- HI2Rb in I4/mcm, no. 140: DFT-PBEsol hole eff. mass (directional harmonic avg.) 0.762 m_e, polycrystalline shear modulus in the Voigt-Reuss-Hill approximation 5.13 GPa, VRH Young's modulus 13.11 GPa, elastic constant C11 18.99 GPa, elastic constant C12 9.68 GPa
- AgH6MgRh in F-43m, no. 216: r2SCAN+SOC (remark: doubtful) hole eff. mass (directional harmonic avg.) 1.158 m_e
- Mg4S2Se2TeZn in Cm, no. 8: BEEF-vdW hole eff. mass (directional harmonic avg.) 0.589 m_e, mixing enthalpy with respect to Imm2 Mg4ZnS2Se3 and Imm2 Mg4ZnS2Te3 14.32 meV per atom
- Cd2HgBe2Te5 in R3m: DFT-PBEsol hole eff. mass (directional harmonic avg.) 0.218 m_e, polycrystalline shear modulus in the Voigt-Reuss-Hill approximation 18.63 GPa, VRH Young's modulus 49.18 GPa, elastic constant C11 65.68 GPa, elastic constant C12 31.55 GPa
- InAl3BiAs3 in Pm: r2SCAN+SOC hole eff. mass (directional harmonic avg.) 0.134 m_e
- O6Sc2SiZn in R3, no. 146: DFT-r2SCAN hole eff. mass (directional harmonic avg.) 1.346 m_e
- Br2H3ITe3Th3 in Cm, no. 8: rVV10 (remark: doubtful) hole eff. mass (directional harmonic avg.) 0.956 m_e
- Ba3CaTe4 in Cmmm: DFT-r2SCAN hole eff. mass (directional harmonic avg.) 0.405 m_e
- BGaP2 in Pmc21, no. 26: MS1 hole eff. mass (directional harmonic avg.) 0.330 m_e
- C6Si5Sn in P-4m2, no. 115: r2SCAN+D3(BJ) (remark: doubtful) hole eff. mass (directional harmonic avg.) 0.570 m_e
- AlN4ScY2 in R-3m, no. 166: DFT-r2SCAN hole eff. mass (directional harmonic avg.) 0.425 m_e
- Al7GaSb8 in P3m1, no. 156: DFT-PBEsol hole eff. mass (directional harmonic avg.) 0.175 m_e, polycrystalline shear modulus in the Voigt-Reuss-Hill approximation 28.57 GPa, VRH Young's modulus 72.76 GPa, elastic constant C11 95.87 GPa, elastic constant C12 36.67 GPa
- MgIn2GeN4 in I-42m: DFT-r2SCAN hole eff. mass (directional harmonic avg.) 0.338 m_e
- CaO3Pd in Cmcm, no. 63: TASK (remark: doubtful) hole eff. mass (directional harmonic avg.) 2.147 m_e
- AgF8ScSr2 in I4/mmm, no. 139: MS0 (remark: doubtful) hole eff. mass (directional harmonic avg.) 6.628 m_e
- ClH2K3 in P-3m1, no. 164: PBEsol+D3(BJ)-ATM (remark: doubtful) hole eff. mass (directional harmonic avg.) 2.399 m_e
- S2SeSr5Te2 in C2/m, no. 12: DFT-PBEsol hole eff. mass (directional harmonic avg.) 0.414 m_e, polycrystalline shear modulus in the Voigt-Reuss-Hill approximation 27.20 GPa, VRH Young's modulus 67.33 GPa, ω_max(Γ) of the simulation cell 198.6 cm^-1, mixing enthalpy with respect to C2/m Sr5S4Se and C2/m Sr5Te4Se 30.16 meV per atom, Poisson's ratio (Voigt–Reuss–Hill average) 0.238
- H4KN2Na in Pm, no. 6: optB88-vdW hole eff. mass (directional harmonic avg.) 1.222 m_e
- Cs3I4Rb in Cmmm, no. 65: DFT-PBEsol hole eff. mass (directional harmonic avg.) 1.109 m_e, polycrystalline shear modulus in the Voigt-Reuss-Hill approximation 4.61 GPa, VRH Young's modulus 12.02 GPa, Poisson's ratio (Voigt–Reuss–Hill average) 0.305, longitudinal acoustic velocity (polycrystalline average) 2.073 km s⁻¹
- GaInSSe in Cm, no. 8: DFT (LDA) hole eff. mass (directional harmonic avg.) 0.341 m_e
- Ge4SSeTe2 in R3m, no. 160: DFT-r2SCAN hole eff. mass (directional harmonic avg.) 0.355 m_e
- HfSSe3Sn in P3m1, no. 156: BEEF-vdW hole eff. mass (directional harmonic avg.) 0.289 m_e
- ZrSnBr8 in P2: r2SCAN-L (remark: doubtful) hole eff. mass (directional harmonic avg.) 2.585 m_e
- CdHgSeTe3Zn2 in Cm, no. 8: DFT-PBEsol (remark: doubtful: the gap is so narrow that the bands may be inverted) hole eff. mass (directional harmonic avg.) 0.077 m_e